Calculations on Ge migration by the interstitial mechanism in BN (zinc-blende, charge 0) with RPA+ on HSE06's orbitals (remark: this method missed its lab check) yield a migration energy E_m for 3D transport of 6.16 eV.
With r²SCAN, we obtain for interstitial F (F_i) diffusion in tetragonal zirconia in P42/nmc (-1 charge state) (remark: With this defect the whole of the smaller supercell can distort from the tetragonal structure, and fall in r2SCAN by 0.4 eV) a migration barrier for 3D percolation of 1.34 eV.
With r²SCAN, we obtain for B migration by the interstitial mechanism in Y2O3 (bixbyite, charge +3) (remark: this method missed its lab check) a migration energy E_m for 3D transport of 2.25 eV.
With HSE06, we obtain for H migration by the interstitial mechanism in Ga2O3 (β-phase, charge +1) (remark: this method missed its lab check) a migration energy E_m parallel to [0 1 0] of 0.37 eV.